DFT results

Rb2AgInF6 (Fm-3m) by rSCAN => electron band mass 0.47 m₀